Computed values

amorphous InGaZnO4 cooled from the melt at 3 K/ps, O atom (bonded to 2 Ga and 1 Zn; 3.81 Å from the defect) at an O vacancy (charge 0; the missing O was bonded to 1 In, 1 Ga and 2 Zn; nearest metals Ga at 1.5 Å, Zn at 1.5 Å, In at 2.2 Å, Zn at 2.5 Å and Zn at 3.6 Å) by HSE06 on r2SCAN geometries (remark: such values missed their lab check; a learned potential made the glass) → ¹⁷O quadrupolar coupling constant C_Q 5.26 MHz